Within optB88-vdW//rev-vdW-DF2, *C2H4 + *O → *CH2CH + *OH on Rh(100) (remark: not checked against measurements) is found to have a reaction energy with each species adsorbed separately of -0.13 eV.